Calculated properties

PBE gives SnSiGe₂ (space group Pmm2) (P = 4 GPa) (remark: without LO-TO splitting) a highest Γ-point phonon frequency of 370 cm^-1.
PET-OMAD-S (machine-learned potential) predicts that Y₂GaSn₂As (space group Amm2) (remark: without LO-TO splitting) has a highest Γ-point phonon frequency of 189 cm^-1.